Calculated properties

| crystal | symmetry | case | functional | remark | result |
|---|---|---|---|---|---|
| gaseous Mo(N2)⁺ | - | sextet, cation of: (dinitrogen)molybdenum | ωB97X-D3(BJ) | - | Hirshfeld charge on the Mo atom 0.81 e; Hirshfeld charge on the dinitrogen ligand 0.19 e; Hirshfeld spin population on the Mo atom 4.85; Hirshfeld spin population on the dinitrogen ligand 0.15 |
| Mo_4 cluster supported on bare rutile TiO2(110) | - | non-reacted adsorption configuration | r²SCAN+rVV10 | this method missed its lab check; depends on the slab's thickness | energy of the heaped or upright form less the flat-lying form 0.54 eV |
| an isolated pair of neutral H and Kr atoms | - | lowest electronic state found, relative to the separate atoms | scalar-relativistic Hartree-Fock | not checked against measurements | interaction energy (0.6 Å apart) 58.87 eV; interaction energy (0.7 Å apart) 36.20 eV; interaction energy (0.8 Å apart) 22.77 eV; interaction energy (0.9 Å apart) 14.85 eV; interaction energy (1 Å apart) 10.21 eV; interaction energy (1.1 Å apart) 7.485 eV |
| amorphous phase of In-Ga-Zn-O with 5:1:3 cation stoichiometry | - | Ga atom (bonded to 4 O; 2.79 Å from the defect) at an O vacancy (charge 0; the missing O was bonded to 2 In, 1 Ga and 1 Zn; nearest metals In at 1.6 Å, In at 2.0 Å, Zn at 2.5 Å, Ga at 2.8 Å and Zn at 3.6 Å) | r2SCAN | not checked against measurements; a learned potential made the glass; with the core hole its sign may differ | initial-state Ga 1s binding-energy shift (relative to its element's mean in the defect-free film) 0.19 eV; initial-state Ga 1s binding-energy shift (relative to the same atom without the defect) 0.10 eV |
| Si(100)-(2×1), with one Cl on each dimer atom | - | reaction SiH3Me → SiH2Me* + H* (opening one of the surface's Si-Si bonds; SiH3Me = methylsilane), 1.18 nm² cell | ωB97M-V//r²SCAN+rVV10 | not checked against measurements | reaction energy (from the separated reactants to the adsorbed products) 0.62 eV |
| one Ti atom on unsupported monolayer h-BN with one missing B atom | - | adatom at its binding site | r²SCAN+rVV10 | - | Bader charge of Ti 1.58 e; Hirshfeld moment of Ti 0.96 μB; net spin moment 1 μB; shortest Ti-N distance 1.86 Å |
| MeSH adsorbed on hydroxylated monoclinic ZrO2(-111), with 4.5 bridging OH per nm² | - | coverage 0.75 per nm², reacted: split into CH3S (on Zr) and H (on O), 1 S-H bond opened | RPBE-D3//r²SCAN+rVV10 | not checked against measurements; other products may be lower | reactive adsorption energy from the gas (negative if exothermic) -0.91 eV |
| ZrSiTe | No. 129 | relaxed using the r2SCAN functional | PBEsol + Boltzmann transport with a constant mean free path | the same calculation in r2SCAN missed its lab check; without dispersion, so weakly bound layers or chains may lie too far apart; so anisotropic that a polycrystal's value can lie far from the mean | apparent carrier density from the size of the mean Hall coefficient at 295 K 0.691 ×10²² cm⁻³; Hall mobility at 295 K per nm of mean free path 3.11 cm²/(V s) |
| splitting of CH3OH* into CH3* and OH* on the (110) face of molybdenum with preadsorbed fluorine at 10.7 × 10¹⁴ cm⁻² | - | 1.12 nm² surface supercell | harmonic transition-state theory on rev-vdW-DF2 | this method missed its lab check on clean surfaces' barriers; the layer has a lower arrangement that the search missed; counts from the reactant's rearranged layer; the top may be too high, as its layer is in a higher form than the reactant's | log10 of the backward rate constant in s⁻¹ (300 °C, per site at unit coverages) -8.2 |
| gas-phase dissociation BCl2(NMe2) → BCl2 + NMe2 | - | - | B2GP-PLYP-D3(BJ)//ωB97X-D3(BJ) | not checked against measurements | bond dissociation energy at 0 K 5.34 eV |
| isolated neutral B–Fe atom pair | - | lowest-energy state found, with respect to the isolated atoms | scalar-relativistic r²SCAN | not checked against measurements | interaction energy (0.1 Å apart) 9349.2 eV; interaction energy (0.125 Å apart) 6533.3 eV; interaction energy (0.15 Å apart) 4779.4 eV; interaction energy (0.2 Å apart) 2757.4 eV; interaction energy (0.25 Å apart) 1698.6 eV; interaction energy (0.3 Å apart) 1106.0 eV |
| wurtzite Al0.75Sc0.25N alloyed with La at 8.33% of the cation sites | - | (0001) layer biaxially strained by -3%, one Al32Sc12La4N48 quasirandom cell, no configurational averaging | r²SCAN+rVV10 | - | mean Born effective charge of N (perpendicular to c) -2.85 e; mean Born effective charge of N (along c) -2.96 e |